DFT results

Crystal	Case	Functional	Remark	E_seg, L8 → L1 (negative if favorable) [eV]	Energy change on moving the substituent from the eighth atomic layer to the second (negative if favourable) [eV]	8th-to-3rd-layer segregation energy (negative if favourable) [eV]	Layer-8-to-layer-4 segregation energy, negative if favored [eV]	Surface segregation energy from layer 8 with the site's H removed to ½ H₂ in the gas phase (negative if favorable) [eV]
H-terminated Ge(111)	neutral Bi atom on Ge's site, 1.25 nm² slab cell	RPBE//r²SCAN+rVV10	r2SCAN+rVV10 missed its lab check	0.03	0.12	-0.02	0.01	-1.53